an O vacancy near the interface of amorphous ZrO2 on amorphous Al2O3, 0.5 Å into the amorphous Al2O3 from interface 2, at a site bonded to 2 Al + 1 Zr / HISS (remark: one site in one model; shallow levels aren't counted; a nearby site is lower; a lower state of another sort isn't counted; a lower structure may be missing) / stable charge state at the a-ZrO2 VBM 2 e / stable charge state at the CBM of amorphous ZrO2 0.00 e
interstitial hydrogen near the interface between amorphous ZrO2 and the underlying amorphous SiO2, amorphous SiO2 layer, 1.3 Å away from interface 1, bonded to 1 oxygen when the charge is +1 and to 1 silicon when it is -1 / HISS (remark: one site in one model; shallow levels aren't counted; its depth differs with its charge) / stable charge state at the a-ZrO2 VBM 1 e / stable charge state at the CBM of amorphous ZrO2 -1 e